## InZr3Hf2 (space group Pmc21, #26)
DFT (r2SCAN) results
spectral width of the hyperbolic regime: 0.00 eV
⟨ε_2^inter⟩ (800–2500 nm): 46

## RuNaCl6 (space group R-3m, #166)
r2SCAN+rVV10 results
E_hull: 58 meV/atom
E_coh per atom: 2.97 eV atom⁻¹
ρ_calc: 2.51 g/cc

## BiAuZr6 (space group Pm-3, #200)
DFT (r2SCAN) results
C11: 213 GPa
C12: 62.2 GPa
C44: 51.7 GPa

## Ga2InZr2 (space group P4/mbm, #127)
DFT (r2SCAN) results
Bader partial charge averaged over Zr sites: 1.32 e
Bader partial charge averaged over In sites: -0.35 e
Bader partial charge averaged over Ga sites: -1.15 e

## Be4RbP3 (space group P4/mmm, #123)
DFT (r2SCAN) results
Be–P nearest-neighbor distance: 2.16 Å
Rb–P nearest-neighbor distance: 3.48 Å

## Ti3Cr8Al (space group R3m)
DFT (r2SCAN) results
mean Ti Bader volume: 10.3 Å^3
mean Cr Bader volume: 14.4 Å^3
mean Al Bader volume: 10.8 Å^3

## D022 tantalum trialuminide (space group I4/mmm, #139)
DFT (r2SCAN) results
rigidity modulus: 115 GPa
E-modulus: 272 GPa
Poisson's ratio: 0.18
ρ_calc: 6.95 g/cc
B: 143 GPa
universal anisotropy index A^U: 0.18
experiment: density 7.02 g/cm³ (298 K)

## Hf2Y2O5Se2 (space group I4/mmm, #139)
DFT (r2SCAN) results
E_hull: 35 meV/atom
E_coh per atom: 6.97 eV atom⁻¹
ρ_calc: 6.77 g/cc
formation energy E_f calculated with spin–orbit coupling (SOC): -3.313 eV atom⁻¹

## InAuPdZr (space group F-43m, #216)
DFT (r2SCAN) results
volume per atom: 18.6 Å³ per atom

## Y2Ni3Sn5 (space group Cmc21)
DFT (r2SCAN) results
DOS at the Fermi level (SOC included): 0.37 per eV per atom

## SnRh2LaSb (space group P4/nmm, #129)
DFT (r2SCAN) results
Rh–Sb nearest-neighbor distance: 2.57 Å
Rh–Sn nearest-neighbor distance: 2.66 Å
La–Rh nearest-neighbor distance: 3.41 Å

## YMgCo (space group Cmcm)
DFT (r2SCAN) results
C11: 78.1 GPa
C12: 43.4 GPa
C13: 49.6 GPa
C22: 70.3 GPa
C23: 29.3 GPa
C33: 93.2 GPa

## CuNiCa2N (space group P4/mmm, #123)
DFT (r2SCAN) results
Bader partial charge averaged over Ca sites: 1.36 e
Bader partial charge averaged over Ni sites: -0.05 e
Bader partial charge averaged over Cu sites: -1.10 e
Bader partial charge averaged over N sites: -1.56 e

## SnGaAg2Se4 (space group I-4, #82)
r2SCAN+rVV10 results
Ga–Se nearest-neighbor distance: 2.42 Å
Ag–Se nearest-neighbor distance: 2.62 Å
Sn–Se nearest-neighbor distance: 2.72 Å

## CdSe2O5 (space group C2/c)
DFT (r2SCAN) results
K_0: 37 GPa

## Ir2SrSiAs (space group I4mm, #107)
DFT (r2SCAN) results
Ir–Si nearest-neighbor distance: 2.37 Å
Ir–As nearest-neighbor distance: 2.50 Å
Sr–As nearest-neighbor distance: 3.21 Å